DFT results

| Compound | Space group | Theory | E_f [eV/atom] |
|---|---|---|---|
| trigonal ZnHfN2 | P3m1, No. 156 | r²SCAN | -1.19 |
| tetragonal BaCdSbH | P4/nmm, No. 129 | r2SCAN+rVV10 | -0.73 |